Simulation summary

Q: What does DFT (r2SCAN) give for rhombohedral Ti2Ta5Mo2Hg2B16 (R-3m)?
A: The density ρ is 10.77 g/cc, the E_hull (compound itself excluded from the hull) is 70 meV per atom, the E_coh per atom is 6.62 eV atom⁻¹ and the N(EF) is 0.27 per eV per atom.

Task: estimate the DFT (r2SCAN) result for hexagonal Mn3SnSb2 (P63/mmc).
Answer: density ρ 6.81 g/cc, E_hull (compound itself excluded from the hull) 12 meV per atom, E_coh per atom 3.16 eV atom⁻¹ and N(EF) 0.41 per eV per atom

Task: estimate the r2SCAN+rVV10 result for cubic Sr2MnGeO6 (Fm-3m).
Answer: density ρ 6.08 g/cc and E_coh per atom 5.45 eV atom⁻¹

Task: estimate the DFT (r2SCAN) result for tetragonal Ta3Ru5B2 (P4/mbm).
Answer: density ρ 13.44 g/cc, E_hull (compound itself excluded from the hull) -57 meV per atom, E_coh per atom 7.36 eV atom⁻¹ and N(EF) 0.12 per eV per atom

Task: estimate the DFT (r2SCAN) result for hexagonal HoGaO3 (P63cm).
Answer: density ρ 7.75 g/cc and E_hull (compound itself excluded from the hull) 30 meV per atom

Task: estimate the r2SCAN+rVV10 result for NH4C2HO4N6 (P21/c).
Answer: density ρ 1.96 g/cc, E_hull (compound itself excluded from the hull) 509 meV per atom and E_coh per atom 4.16 eV atom⁻¹

Task: estimate the DFT (r2SCAN) result for hexagonal RhBO3 (P-62c).
Answer: density ρ 5.62 g/cc, E_hull (compound itself excluded from the hull) 75 meV per atom and E_coh per atom 5.71 eV atom⁻¹

Task: estimate the r2SCAN+rVV10 result for cubic Ge15P8Te3Se (Pm-3n).
Answer: density ρ 5.47 g/cc and E_coh per atom 3.70 eV atom⁻¹

Q: What does DFT (r2SCAN) give for tetragonal TiPt5Si (P4/mmm)?
A: The density ρ is 16.27 g/cc, the E_hull (compound itself excluded from the hull) is 163 meV per atom, the E_coh per atom is 6.13 eV atom⁻¹ and the N(EF) is 0.32 per eV per atom.

Q: What does DFT (r2SCAN) give for orthorhombic InTaSe3 (Pnma)?
A: The density ρ is 6.67 g/cc, the E_hull (compound itself excluded from the hull) is 116 meV per atom and the E_coh per atom is 4.31 eV atom⁻¹.

Task: estimate the DFT (r2SCAN) result for tetragonal AgCuAl2Se4 (I-42m).
Answer: density ρ 4.88 g/cc, E_hull (compound itself excluded from the hull) 34 meV per atom and E_coh per atom 3.72 eV atom⁻¹

Q: What does r2SCAN+rVV10 give for monoclinic CsTe4 (P21/c)?
A: The density ρ is 5.27 g/cc, the E_hull (compound itself excluded from the hull) is 0 meV per atom and the E_coh per atom is 2.64 eV atom⁻¹.